First-principles data

a-In–Ga–Zn–O with cation ratio In:Ga:Zn = 2:3:1, O atom (bonded to 2 In and 1 Ga; 3.24 Å from the defect) at an O vacancy holding one H (charge +1; as H on metal; the missing O was bonded to 2 In and 1 Ga; nearest metals Ga at 1.7 Å, In at 2.1 Å, In at 3.3 Å, In at 3.5 Å and Ga at 3.6 Å) by r²SCAN (remark: such values missed their lab check; a learned potential made the glass) → quadrupole coupling C_Q of ¹⁷O 4.41 MHz, field-gradient asymmetry η 0.69
low-density amorphous structure of InGaZnO4 at 5.53 grams per cubic centimetre, O atom (bonded to 4 In at 2.12 to 2.45 Å), quenched, defect-free, sample ID 6 by r2SCAN with semicore states (remark: such values missed their lab check; a learned potential made the glass) → quadrupole coupling C_Q of ¹⁷O 3.37 MHz
amorphous In-Ga-Zn oxide (In:Ga:Zn = 3:1:2), O atom (bonded to 2 In and 1 Zn; to 3 In and 1 Zn without the defect; 3.42 Å from the defect) at interstitial H (charge -1; as a hydroxyl; nearest metals Ga at 2.5 Å, In at 2.8 Å, Zn at 2.8 Å, Zn at 3.2 Å and Ga at 3.3 Å) by HSE06 on r2SCAN geometries (remark: such values missed their lab check; a learned potential made the glass; it may ionize in a larger cell; metals trap two of the electrons, and in HSE06 such forms are almost never as stable as charge +1) → quadrupole coupling C_Q of ¹⁷O 5.16 MHz
amorphous In-Ga-Zn oxide (In:Ga:Zn = 1:3:6), O atom (bonded to 1 In and 3 Zn; 2.82 Å from the defect) at an O vacancy holding one H (charge -1; as H on metal; the missing O was bonded to 2 Ga and 1 Zn; nearest metals Ga at 1.8 Å, Zn at 2.0 Å, Ga at 2.4 Å, Zn at 2.5 Å and Zn at 3.1 Å) by LAK on r2SCAN geometries (remark: such values missed their lab check; a learned potential made the glass; it may ionize in a larger cell; metals trap two of the electrons, and in HSE06 such forms are almost never as stable as charge +1) → quadrupole coupling C_Q of ¹⁷O 1.95 MHz
amorphous In-Ga oxide (In:Ga = 1:5), O atom (bonded to 1 In and 2 Ga at 1.83 to 2.23 Å), defect-free, quenched sample 2 by r²SCAN (remark: such values missed their lab check; a learned potential made the glass) → quadrupole coupling C_Q of ¹⁷O 4.70 MHz, field-gradient asymmetry η 0.30
amorphous ternary oxide containing indium and zinc in a mole ratio of 5 to 1, O atom (bonded to 4 In at 2.13 to 2.29 Å), quenched, defect-free, sample ID 2 by r²SCAN (remark: such values missed their lab check; a learned potential made the glass; the sign means little, as η is near 1) → quadrupole coupling C_Q of ¹⁷O -1.43 MHz, field-gradient asymmetry η 1
a-In–Ga–Zn–O with cation ratio In:Ga:Zn = 1:3:2, O atom (bonded to 1 In, 1 Ga and 2 Zn at 1.84 to 2.14 Å), quenched, defect-free, sample ID 2 by r²SCAN (remark: such values missed their lab check; a learned potential made the glass) → quadrupole coupling C_Q of ¹⁷O 2.89 MHz, field-gradient asymmetry η 0.61
amorphous In-Ga-Zn oxide (In:Ga:Zn = 4:1:1), O atom (bonded to 2 In and 1 Ga at 1.88 to 2.15 Å), defect-free, quenched sample 2 by LAK on r2SCAN geometries (remark: such values missed their lab check; a learned potential made the glass) → quadrupole coupling C_Q of ¹⁷O 4.52 MHz
amorphous ternary oxide containing indium and gallium in a mole ratio of 3 to 1, O atom (bonded to 1 In and 2 Ga; 4.00 Å from the defect) at interstitial H (charge -1; as H on metal; nearest metals In at 1.9 Å, In at 2.0 Å, In at 3.2 Å, In at 3.4 Å and In at 3.5 Å) by LAK on r2SCAN geometries (remark: such values missed their lab check; a learned potential made the glass; usually not the lowest form at this charge) → quadrupole coupling C_Q of ¹⁷O 5.50 MHz
a-In–Ga–Zn–O with cation ratio In:Ga:Zn = 2:1:3, O atom (bonded to 1 In, 1 Ga and 2 Zn at 1.87 to 2.15 Å), quenched, defect-free, sample ID 2 by HSE06 on r2SCAN geometries (remark: such values missed their lab check; a learned potential made the glass) → quadrupole coupling C_Q of ¹⁷O 2.32 MHz
a-In–Ga–Zn–O with cation ratio In:Ga:Zn = 5:1:6, O atom (bonded to 4 In; 1.71 Å from the defect) at an O vacancy holding one H (charge -1; as H on metal; the missing O was bonded to 4 In; nearest metals In at 1.7 Å, In at 2.2 Å, In at 2.3 Å, In at 2.6 Å and In at 3.7 Å) by HSE06 on r2SCAN geometries (remark: such values missed their lab check; a learned potential made the glass; it may ionize in a larger cell; metals trap two of the electrons, and in HSE06 such forms are almost never as stable as charge +1; the sign means little, as η is near 1) → quadrupole coupling C_Q of ¹⁷O -2.29 MHz
a-In–Ga–Zn–O with cation ratio In:Ga:Zn = 10:1:1, O atom (bonded to 4 In; 3.74 Å from the defect) at an O vacancy holding two H (charge +2; as one H on metal and a hydroxyl; the missing O was bonded to 3 In; nearest metals In at 1.8 Å, In at 2.3 Å, In at 2.3 Å, In at 3.2 Å and In at 3.6 Å) by HSE06 on r2SCAN geometries (remark: such values missed their lab check; a learned potential made the glass) → quadrupole coupling C_Q of ¹⁷O 2.86 MHz
amorphous In-Ga-Zn oxide (In:Ga:Zn = 1:1:2), O atom (bonded to 1 In and 3 Zn; 3.12 Å from the defect) at an O vacancy (charge +2; the missing O was bonded to 1 In and 3 Zn; nearest metals In at 2.1 Å, Zn at 2.3 Å, Zn at 2.5 Å, Zn at 2.8 Å and Ga at 3.4 Å) by HSE06 on r2SCAN geometries (remark: such values missed their lab check; a learned potential made the glass) → quadrupole coupling C_Q of ¹⁷O 1.65 MHz
amorphous ternary oxide containing indium and gallium in a mole ratio of 1 to 1, O atom (bonded to 1 In and 2 Ga at 1.82 to 2.16 Å) (the lower in coupling of 2 such), quenched, defect-free, sample ID 1 by r²SCAN (remark: such values missed their lab check; a learned potential made the glass) → quadrupole coupling C_Q of ¹⁷O 4.86 MHz, field-gradient asymmetry η 0.78
a-Ga2O3, O atom (bonded to 3 Ga; to 4 Ga without the defect; 2.44 Å from the defect) at an O vacancy (charge +2; the missing O was bonded to 3 Ga; nearest metals Ga at 2.1 Å, Ga at 2.1 Å, Ga at 2.3 Å, Ga at 2.7 Å and Ga at 3.1 Å) by LAK on r2SCAN geometries (remark: such values missed their lab check; a learned potential made the glass) → quadrupole coupling C_Q of ¹⁷O 3.63 MHz
amorphous ternary oxide containing gallium and zinc in a mole ratio of 1 to 2, O atom (bonded to 2 Ga and 1 Zn at 1.81 to 2.05 Å), quenched, defect-free, sample ID 1 by r2SCAN with semicore states (remark: such values missed their lab check; a learned potential made the glass) → quadrupole coupling C_Q of ¹⁷O 3.72 MHz
amorphous In-Ga-Zn oxide (In:Ga:Zn = 3:2:1), O atom (bonded to 4 In; 3.01 Å from the defect) at an O vacancy (charge 0; the missing O was bonded to 2 In and 1 Zn; nearest metals In at 1.6 Å, In at 2.3 Å, Ga at 2.8 Å, Zn at 2.9 Å and Ga at 3.4 Å) by HSE06 on r2SCAN geometries (remark: such values missed their lab check; a learned potential made the glass) → quadrupole coupling C_Q of ¹⁷O 4.13 MHz
amorphous In-Ga-Zn oxide (In:Ga:Zn = 2:1:1), O atom (bonded to 1 In, 1 Ga and 2 Zn; 2.62 Å from the defect) at interstitial H (charge -1; as H on metal; nearest metals In at 1.8 Å, Ga at 2.4 Å, In at 2.6 Å, In at 3.2 Å and Zn at 3.4 Å) by r²SCAN (remark: such values missed their lab check; a learned potential made the glass; usually not the lowest form at this charge; includes a lasting rearrangement of the glass; the sign means little, as η is near 1) → quadrupole coupling C_Q of ¹⁷O -2.58 MHz, field-gradient asymmetry η 0.91
amorphous ternary oxide containing indium and zinc in a mole ratio of 1 to 1, O atom (bonded to 2 In and 2 Zn at 2.01 to 2.31 Å), quenched, defect-free, sample ID 2 by LAK on r2SCAN geometries (remark: such values missed their lab check; a learned potential made the glass) → quadrupole coupling C_Q of ¹⁷O 2.85 MHz
a-In–Ga–Zn–O with cation ratio In:Ga:Zn = 5:1:3, O atom (bonded to 2 In and 2 Zn; 3.36 Å from the defect) at an O vacancy (charge +2; the missing O was bonded to 2 In and 2 Zn; nearest metals Zn at 2.3 Å, In at 2.6 Å, Zn at 2.8 Å, In at 2.8 Å and Ga at 3.1 Å) by HSE06 on r2SCAN geometries (remark: such values missed their lab check; a learned potential made the glass; includes a lasting rearrangement of the glass) → quadrupole coupling C_Q of ¹⁷O 2.70 MHz
a-In–Ga–Zn–O with cation ratio In:Ga:Zn = 2:1:2, O atom (bonded to 2 In and 2 Zn; 3.35 Å from the defect) at interstitial H (charge +1; as a hydroxyl; nearest metals Ga at 2.3 Å, Zn at 2.4 Å, Ga at 2.5 Å, Ga at 2.9 Å and In at 3.3 Å) by r²SCAN (remark: such values missed their lab check; a learned potential made the glass; includes a lasting rearrangement of the glass) → quadrupole coupling C_Q of ¹⁷O -2.54 MHz, field-gradient asymmetry η 0.64
a-In–Ga–Zn–O with cation ratio In:Ga:Zn = 1:4:1, O atom (of a hydroxyl; neighbours Ga at 2.01 Å (which has 5 O), Ga at 2.12 Å (6 O), In at 2.26 Å (5 O); H at 0.989 Å; 0.99 Å from the defect) at interstitial H (charge +1; as a hydroxyl; nearest metals Ga at 2.4 Å, Ga at 2.5 Å, Ga at 2.6 Å, Ga at 2.6 Å and In at 2.7 Å) by r²SCAN (remark: such values missed their lab check; a learned potential made the glass) → quadrupole coupling C_Q of ¹⁷O -4.07 MHz, field-gradient asymmetry η 0.83
amorphous ternary oxide containing gallium and zinc in a mole ratio of 1 to 5, O atom (bonded to 1 Ga and 2 Zn; 3.52 Å from the defect) at an O vacancy holding one H (charge +1; as H on metal; the missing O was bonded to 4 Zn; nearest metals Zn at 1.8 Å, Zn at 1.9 Å, Zn at 1.9 Å, Zn at 2.7 Å and Ga at 3.8 Å) by r²SCAN (remark: such values missed their lab check; a learned potential made the glass) → quadrupole coupling C_Q of ¹⁷O -4.30 MHz, field-gradient asymmetry η 0.72
amorphous In-Ga-Zn oxide (In:Ga:Zn = 4:2:3), O atom (bonded to 2 In and 1 Ga at 1.83 to 2.14 Å), defect-free, quenched sample 2 by r²SCAN (remark: such values missed their lab check; a learned potential made the glass) → quadrupole coupling C_Q of ¹⁷O 6.28 MHz, field-gradient asymmetry η 0.25